First-principles data

r²SCAN on r²SCAN+rVV10 geometries run on 2H-WSe2 (P63/mmc) substitutionally doped with titanium to 6.7×10²⁰ cm⁻³ (4.17% of the tungsten sites), bulk layered crystal, periodic array of neutral dopants, at the undoped r2SCAN+rVV10 lattice, no spin-orbit coupling (remark: not checked against measurements) finished: Ti-projected weight of the conduction-band edge = 0.9 %, minority-spin CBM minus majority-spin CBM = 0.011 eV